| formula | symmetry | case | theory | remark | energy of the cheapest swap of two unlike atoms [eV] |
|---|---|---|---|---|---|
| monoclinic Mg₅TeSe₃S | Cm | - | HSE06+D3 | - | 6.58 |
| monoclinic Fe₂Ra₂GeO₇ | P2₁ | elements: metals | r2SCAN+U | - | 0.12 |
| cubic GaMn₃C | Pm-3m | elements: metals | r²SCAN | - | 1.81 |
| ullmannite-type IrBiS | - | elements: metals | r²SCAN | - | 4.27 |
| LaPt | P63/mmc | - | r²SCAN | another defect is cheaper | 5.45 |